Calculated properties

With r2SCAN+D3(BJ), we obtain for B$_2$NP [Pmma] a lattice constant a of 6.930 Å, a lattice constant b of 2.821 Å, a lattice constant c of 5.024 Å, a density of 2.252 g/cm³ and a mean distance to the nearest neighbour of 1.555 Å.
With AM05, we obtain for K$_2$PtC$_6$N$_6$ [P-31m] a calculated smallest direct gap of 5.776 eV.
Calculations on CsRbH$_2$ [P4/mmm] (+2.4% biaxial strain in the (110) plane) with DFT (r2SCAN) yield a calculated smallest direct gap of 3.284 eV.
With PET-OMat-S (machine-learned potential), we obtain for Zn₂MnWO₆ [#14] a volume of 11 Å³/atom.
With DFT (PBEsol), we obtain for Ti$_5$Co$_6$Ni [Immm] (+1.5% shear strain between [010] and [100]) a density of states within about 0.4 eV of the Fermi level of 0.808 states/eV per atom, an energy relative to the unstrained cell of 0.612 meV/atom and a shear stress of 1.077 GPa.
Calculations on HfZrTiO$_6$ [I4mm] with hybrid DFT (HSE06) yield a calculated smallest direct gap of 3.059 eV.
With hybrid DFT (HSE06), we obtain for NiAgSn$_2$ [P2$_1$/m] a formation energy of 0.0 eV/atom.
With hybrid DFT (HSE06), we obtain for PbMn$_2$Cl$_6$ [P-31m] a largest spin moment on one atom of 4.556 μB.
Calculations on CaRhCoP$_2$ [I-4m2] (+1.5% biaxial strain in the (100) plane) with DFT (r2SCAN) yield a magnetic moment of 0.2 μB/atom.
With HLE17, we obtain for Ag$_2$VPO$_6$ [C2/m] (+2% biaxial strain in the (100) plane, other dimensions held) a hole mass (harmonic mean over directions) of 3.991 m_e.
With PET-OMAD-S (machine-learned potential), we obtain for ZrTi$_2$N [Cmmm] a volume of 15 Å³/atom.
Calculations on BaCaPb [Pnma] with DFT (r2SCAN) yield a volume of 39 Å³/atom.